Formula  Space group  Case  Method  Electron affinity [eV]
Mg2Si  Fm-3m  (111) surface, 11.0 Å film  GGA-PBEsol  2.89
ScSe₂  -  free-standing 2D crystal  HSE06  4.08
KRbS  Pnma, no. 62  (100) face, 12.2 Å film  MGGAC  0.31
Sb₂Sr₂Te  I4/mmm, no. 139  (101) face, 8.3 Å film  r2SCAN+SOC  2.44